[SevenNet-l3i5+D3(BJ) (machine-learned potential)] CsNa2BO3 (Pmmn), (100) surface, 5.9 Å film: surface energy = 0.58 J/m2
[PBE+D3] monoclinic Cu₃Al intermetallic (P2₁/m), (010) surface plane, 5.4 Å thick (remark: doubtful: it includes the strain energy of another functional's geometry): surface energy = 2.13 J/m2
[GGA-PBEsol] α-MoSi2 (I4/mmm), (110) surface, 9.0 Å film: surface energy = 2.43 J/m2
[r2SCAN meta-GGA] orthorhombic TaNb₂CN₂(010) (Imm2), 8.8 Å thick: surface energy = 1.50 J/m2
[GGA-PBEsol] Cd3STe2 (I-4m2), (100) surface, 4.5 Å film (remark: doubtful: it includes the strain energy of another functional's geometry): surface energy = 0.24 J/m2
[PET-OMAD-S (machine-learned potential)] monoclinic aluminum indium gallium arsenide (AlInGa₄As₆) (Cm), (010) surface plane, 18.2 Å thick: surface energy = 0.61 J/m2
[r2SCAN meta-GGA] Fe2GeSi (P21), (100) surface, 13.7 Å film (remark: doubtful: it includes the strain energy of another functional's geometry): surface energy = 1.31 J/m2
[optB88-vdW] hexagonal Ir₂GaPb intermetallic (P-6m2), (11-20) surface plane, 7.9 Å thick (remark: doubtful: it includes the strain energy of another functional's geometry): surface energy = 1.52 J/m2
[GGA-PBE] rhombohedral InBP₂(11-20) (R3m), 3.6 Å thick (remark: doubtful: it includes the strain energy of another functional's geometry): surface energy = 0.14 J/m2
[MACE-MPA-0 (machine-learned potential)] B33 ZrNi (Cmcm), (001) surface, 10.2 Å film: surface energy = 1.75 J/m2
[PW91] WSBr (F-43m), (001) surface, 5.0 Å film (remark: doubtful: it includes the strain energy of another functional's geometry): surface energy = 0.35 J/m2
[PBE+D3] Sn4P3 (R-3m), (10-11) surface, 6.9 Å film: surface energy = 0.69 J/m2
[PBE+D3(BJ)] orthorhombic SnGeO₄(010) (Cmmm), 6.6 Å thick (remark: doubtful: it includes the strain energy of another functional's geometry): surface energy = 1.07 J/m2
[PET-OMat-S (machine-learned potential)] Cd3HgTe4 (Cm), (010) surface, 4.6 Å film: surface energy = 0.12 J/m2
[r2SCAN meta-GGA] Mg2SnS3 (Immm), (010) surface, 8.2 Å film: surface energy = 0.29 J/m2
[GGA-PBEsol] monoclinic Ge₂BiSbTe₅(010) (Cm), 12.1 Å thick: surface energy = 0.21 J/m2
[PET-OMAD-S (machine-learned potential)] Rh (Fm-3m), (110) surface, 8.0 Å film: surface energy = 2.63 J/m2
[EAM (force field)] ZrGa2-type TiAl₂(010), 12.2 Å thick: surface energy = 1.09 J/m2
[GGA-PBEsol] orthorhombic Mn₂Fe₃ intermetallic (Fmmm), (010) surface plane, 3.9 Å thick (remark: doubtful): surface energy = 2.79 J/m2
[GGA-PBEsol] cubic tin disulfide (SnS₂) (Fd-3m), (001) surface plane, 5.2 Å thick: surface energy = 0.38 J/m2
[MACE-MPA-0 (machine-learned potential)] orthorhombic scandium tantalum germanide (ScTaGe₄) (F222), (110) surface plane, 6.6 Å thick: surface energy = 1.29 J/m2
[DFT-LDA] orthorhombic cobalt tungsten phosphide (CoWP) (Pnma), (001) surface plane, 13.4 Å thick (remark: doubtful: it includes the strain energy of another functional's geometry): surface energy = 2.97 J/m2
[revPBE] fluorite-type cobalt disilicide(111) (Fm-3m), 9.2 Å thick (remark: doubtful: it includes the strain energy of another functional's geometry): surface energy = 1.40 J/m2
[GGA-PBEsol] Al2Ru (Fm-3m), (110) surface, 6.1 Å film (remark: doubtful: it includes the strain energy of another functional's geometry): surface energy = 1.62 J/m2